First-principles data

LuSiNS2 [P21] | HSE06 | calculated band-gap energy 1.35 eV
B4Ca2Pt9 [P-6m2, hexagonal] | r2SCAN | cell volume per atom 15.5 Å³ per atom
Cu3NbPdS4 [P-43m, cubic] | PBE | density ρ 5.15 g/cc | energy above the lowest-energy combination of other phases 99 meV per atom | cohesion energy 4.19 eV atom⁻¹
As6Cu2Li7Lu3 [P-3m1, trigonal] | HSE06 | calculated smallest direct band-gap energy Eg,dir 1.62 eV